At the PET-OMat-S (machine-learned potential) level, orthorhombic ordered Cd0.5Hg0.5S [Pmc2_1] (remark: without LO-TO splitting) shows a highest zone-center phonon frequency of 275 cm⁻¹.